L10 FePt (3 GPa) was studied in GW (G0W0@PBEsol), where its calculated band gap equals 0.00 eV.
trigonal S4 Ti1 Zr1 (P-3m1) ((0001) biaxial strain, ε = -1.5%) was studied in PBEsol0, where its calculated band gap equals 1.59 eV.
Within PBEsol+DMFT, rhombohedral Ni4 O8 Sr1 (R-3m) is found to have a calculated band gap of 0.69 eV.
Within HISS, trigonal La1 Li1 S1 Te1 (P3m1) is found to have a calculated band gap of 3.15 eV.
Within LDA, tetragonal K2 Na2 O1 Se1 (P4mm) is found to have a calculated band gap of 1.81 eV.
trigonal Se1 Te1 Ti1 (P-3m1) was studied in HSEsol, where its calculated band gap equals 0.00 eV.
rhombohedral Cr1 Cu3 Se1 Te3 (R3m) was studied in HISS, where its calculated band gap equals 0.00 eV.
Within HSE06, tetragonal Ag3 Ba2 Li1 Y2 (I4mm) is found to have a calculated band gap of 0.00 eV.
Within BLYP, tetragonal Ba1 C2 Fe2 (I4/mmm) is found to have a calculated band gap of 0.00 eV.
tetragonal Pb4 Se1 Te3 (P4/mmm) ((110) biaxial strain, ε = +1.5%) was studied in HSE06, where its calculated band gap equals 0.81 eV.
Within MS0, cubic Al3 B1 N4 (P-43m) ((110) biaxial strain, ε∥ = +1%, ε⊥ = 0) is found to have a calculated band gap of 3.93 eV.
tetragonal Ba1 Bi1 Br1 O2 (I4mm) was studied in evGW0@r²SCAN, where its calculated band gap equals 2.90 eV.
Within GW (G0W0@HSE06), tetragonal Au2 Br1 I1 (P-421m) (+1% uniaxial deformation along [110], cell otherwise fixed) is found to have a calculated band gap of 2.65 eV.
Within TPSSh, monoclinic Al1 As2 In2 Sb1 (Cm) is found to have a calculated band gap of 0.70 eV.
Within HSE06, tetragonal La1 Na1 O1 Se1 (P4/nmm) is found to have a calculated band gap of 3.71 eV.
cubic Be1 Cd3 Se4 (P-43m) was studied in HSE06, where its calculated band gap equals 2.10 eV.
tetragonal Hf1 Mo5 (P4/mmm) was studied in HSE06, where its calculated band gap equals 0.00 eV.
Within r2SCAN, HfV3B8 (P6/mmm) is found to have a calculated band gap of 0.00 eV.
Within HSE06, CaHfO3 (C2/m) is found to have a calculated band gap of 5.23 eV.
Ti3Mn2Pd (P4/mmm) was studied in HSE06, where its calculated band gap equals 0.00 eV.
cubic Mn4 Nb1 Ti1 (F-43m) (in the unit cell of HfTiMn4) was studied in r2SCAN (remark: doubtful), where its calculated band gap equals 0.00 eV.
Within HSE06, orthorhombic Br1 Ca1 Cs1 I3 Tl1 (Imm2) is found to have a calculated band gap of 4.22 eV.
tetragonal Au1 Cd1 Cu1 Sn1 Te4 (I-4) was studied in revPBE0, where its calculated band gap equals 0.99 eV.
Within HSE06, tetragonal Cu1 Ga4 Ir1 (P4/mmm) is found to have a calculated band gap of 0.00 eV.
tetragonal Be1 Se1 (P42/mnm) was studied in HSE06, where its calculated band gap equals 3.72 eV. Measurements on Be1 Se1 (F-43m) find a band gap of 4.0 eV.
trigonal Hg1 Te2 Zn1 (P3m1) ((11-20) biaxial strain, ε = -1.5%) was studied in MGGAC, where its calculated band gap equals 1.25 eV.
orthorhombic I1 S1 Y1 (Pmmn) was studied in HSE06+D3, where its calculated band gap equals 3.67 eV.
Within HISS+SOC, monoclinic Pb1 S2 Sn1 (P21/m) is found to have a calculated band gap of 1.10 eV. In experiments on Pb1 S2 Sn1 (Pnma), the optical gap is 1.05 eV.
Within HSE06, tetragonal Ga2 N1 Y4 (I4/mmm) is found to have a calculated band gap of 0.00 eV.
Within HSE06, NaGaSe2 (I-42d) is found to have a calculated band gap of 2.82 eV.
Within HSE06, orthorhombic Cd1 Co1 Rh1 Sc1 (Imm2) is found to have a calculated band gap of 0.00 eV.
Hf2N2Se (Immm) was studied in HSE06, where its calculated band gap equals 2.92 eV.